formula; symmetry; functional; DMC cohesive energy density [eV/Å³]
SiPN3; P21; derived from r²SCAN and from diffusion Monte Carlo on cohesion (with LDA's fixed nodes); 0.474
SiB3 (silicon triboride); No. 74; derived from r²SCAN and from diffusion Monte Carlo on cohesion (with LDA's fixed nodes); 0.562
Ca2ZrO4; No. 55; derived from r²SCAN and from diffusion Monte Carlo on cohesion (with LDA's fixed nodes); 0.493
CaAl2O(BO3)2; No. 167; derived from r²SCAN and from diffusion Monte Carlo on cohesion (with LDA's fixed nodes); 0.496
Y3AlO6; No. 36; derived from r²SCAN and from diffusion Monte Carlo on cohesion (with LDA's fixed nodes); 0.546
MgBeTe2; No. 122; derived from r²SCAN and from diffusion Monte Carlo on cohesion (with LDA's fixed nodes); 0.115
bixbyite yttrium oxide; -; derived from r²SCAN and from diffusion Monte Carlo on cohesion (with LDA's fixed nodes); 0.491
scandium aluminate perovskite; -; derived from r²SCAN and from diffusion Monte Carlo on cohesion (with LDA's fixed nodes); 0.722
ScB3O6; No. 72; derived from r²SCAN and from diffusion Monte Carlo on cohesion (with LDA's fixed nodes); 0.759
painite (CaAl9ZrO15(BO3)); -; derived from r²SCAN and from diffusion Monte Carlo on cohesion (with LDA's fixed nodes); 0.706
BaB2O4; R3c; derived from r²SCAN and from diffusion Monte Carlo on cohesion (with LDA's fixed nodes); 0.472
MgZr2O5; Cmcm; derived from r²SCAN and from diffusion Monte Carlo on cohesion (with LDA's fixed nodes); 0.515